CdHgZn4Se2Te4 [P2, no. 3] by SCAN (remark: doubtful: it includes the strain energy of another functional's geometry) => CdZn2SeTe2–HgZn2SeTe2 mixing energy (P2 endmembers as reference) 0.080 meV atom⁻¹